With PET-OMAD-S (machine-learned potential), we obtain for the (110) face of rock salt rubidium hydride (film thickness 12.6 Å) a γ_surf of 0.3 J/m^2. Calculations on the (110) face of cubic GaAuLi2 [F-43m] (film thickness 10.9 Å) with WC yield a theoretical bandgap energy of 0.0 eV.